Formula & Symmetry & System & Functional & Remark & Result \\
\hline
LaPt2Zn2 & P4/mmm & neutral La vacancy, 30-atom cell, from the pure elements & HSE06 & doubtful: it includes the strain energy of another functional's geometry & formation energy 4.46 eV \\
Ti$_2$NiZn$_5$ intermetallic & I4/mmm & - & r2SCAN & - & softest optical mode frequency at q = 0 (negative if unstable) 120.5 cm⁻¹ \\
Cd$_2$S$_3$Se$_3$Zn$_4$ & P3m1 & neutral V$_\text{S}$ defect (site 3 of 3), 48 atoms/cell & DD-RSH-CAM & - & calculated widest gap in the density of states around E$_F$ 2.245 eV; calculated HOMO-LUMO energy gap ΔE$_{HL}$ 2.245 eV \\
cesium strontium manganese bromide (Cs$_2$SrMnBr$_6$) & P-3m1 & - & r2SCAN & - & unit cell dimension a 7.831 Å; lattice constant c 7.256 Å \\
Pd$_4$Au$_3$ intermetallic & Immm & (001) surface plane, 9.9 Å thick layer & HSE06 & - & vacuum work function 4.90 eV \\
barium lanthanum copper sulfide (BaLaCuS$_3$) & P2$_1$/m & (010) surface plane, 4.1 Å thick layer & r2SCAN & - & mean nearest-neighbour distance 2.546 Å; z$_{max}$ − z$_{min}$ of the slab's atomic positions 3.512 Å; shortest interatomic distance 2.232 Å \\
nickel zinc nitride (Ni$_6$Zn$_2$N) & Fm-3m & (111) surface plane, 8.3 Å thick layer & r2SCAN & - & specific surface energy 1.91 J m⁻² \\
Mn$_8$V$_3$FeAl$_4$ intermetallic & Pm-3m & - & r2SCAN & doubtful & net spin moment 1.25 μB per atom \\
yttrium cobalt phosphide (Y$_2$Co$_{12}$P$_7$) & P-6 & Se$_\text{P}$ defect (site 1 of 3), substituted fraction x = 1/14 & PET-OMat-S (machine-learned potential) & - & substitution energy 1.43 eV \\
Fe$_4$PtPd intermetallic & F-43m & - & MACE-MPA-0 (machine-learned potential) & - & bulk modulus B$_0$ 169 GPa \\
La2Co5B4 & Fmmm & Rh substituting for Co (site 2 of 3), 1 in 15 & TM & - & density of states within about 0.4 eV of the Fermi energy 0.461 states/eV per atom \\
Cr2NbMoN4 & P3m1 & (11-20) surface, 7.0 Å film & r2SCAN & - & vacuum work function 4.02 eV \\
titanium tungsten platinum silicide (TiWPt$_2$Si$_4$) & P2/m & - & r2SCAN & - & unit cell dimension a 4.940 Å; lattice parameter b 3.402 Å; lattice constant c 7.044 Å; density 10.30 g/cm3; mean nearest-neighbour distance 2.501 Å; average distance between Pt and its 6 nearest neighbours 2.506 Å \\
CN$_4$Sc$_5$ & I4/m & (001) surface plane, 9.0 Å thick layer & HSE06 & - & vacuum work function 4.40 eV \\
CLiNaO$_3$ & P-62m & N$_\text{O}$ defect (5-fold site), substituted fraction x = 1/18 & HSEsol & - & calculated widest gap in the density of states around E$_F$ 3.418 eV; calculated HOMO-LUMO energy gap ΔE$_{HL}$ 3.418 eV; net spin magnetization integrated over the cell 1 μB; highest spin moment of any atom 0.586 μB \\
Sn3Ge4Si5 & Pm & neutral Si vacancy (site 5 of 5), 24-atom cell & PBEsol & - & density of states within about 0.4 eV of the Fermi energy 0.238 states/eV per atom \\